Q: What does DFT-r2SCAN give for the (201) surface of Ta6ReAu in Pm-3?
A: The work function φ is 4.4 eV.

Task: estimate the DFT-r2SCAN result for the (105) BiZr2O2 surface in #139.
Answer: work function φ 4.1 eV

Task: estimate the DFT-r2SCAN result for the (10-10) Fe4SiAs3 surface in #194.
Answer: work function φ 4.8 eV

Task: estimate the DFT-r2SCAN result for the (301) YCo4Si2 surface in #136.
Answer: work function φ 3.9 eV

Q: What does DFT-r2SCAN give for the (101) GdTi4Fe5 surface in #83?
A: The work function φ is 3.4 eV.

Task: estimate the r2SCAN+rVV10 result for the (10-1) HfTiMnNiSi2 surface in #11.
Answer: work function φ 3.9 eV

Task: estimate the DFT-r2SCAN result for the (11-1) FeNiAs2 surface in #11.
Answer: work function φ 4.9 eV

Q: What does DFT-r2SCAN give for the (10-17) Zr2Nb4Mn7 surface in #166?
A: The work function φ is 3.6 eV.